Computed values

Crystal; Method; Remark; Hopping diffusion barrier along the second easiest direction [eV]
isolated Fe atom on 2×1-reconstructed Si(100) with each dimer atom capped by one H; DFT (PBEsol); "the same calculation in r2SCAN+rVV10 missed its lab check on barriers; the adatom is metastable, as it's lower once it enters or rearranges the surface; it may sink or react before it hops; it lies within the top layers, so is no ordinary adatom"; 1.570